DFT-r2SCAN gives CaSn2As (space group P4/mmm) a D(E) averaged from about 0.2 eV below to about 0.2 eV above E_F of 0.455 states/eV per atom.
DFT-r2SCAN predicts that La2SnN (space group R-3m) has a D(E) averaged from about 0.2 eV below to about 0.2 eV above E_F of 0.373 states/eV per atom, a mean Fermi speed of 4.974 10⁵ m/s, an orientationally averaged unscreened plasma frequency of 3.246 eV, a basal-plane Drude plasma energy ħω_p of 3.768 eV, a direction-averaged resistivity scaling figure of merit (ρ_0λ) of 25.56 10⁻¹⁶ Ω m² and an ab-plane ρ × λ of 19.25 10⁻¹⁶ Ω m².
DFT-HSE06 predicts that ZrCuSi2 (space group P4/nmm) (at the lattice parameters of ZrCuGe2) has a D(E) averaged from about 0.2 eV below to about 0.2 eV above E_F of 0.341 states/eV per atom.
DFT-r2SCAN gives VO (space group P-62m) a D(E) averaged from about 0.2 eV below to about 0.2 eV above E_F of 0.739 states/eV per atom, a spin polarization around the Fermi energy of 83.85 % and a maximum atom-resolved spin moment of 1.054 μB.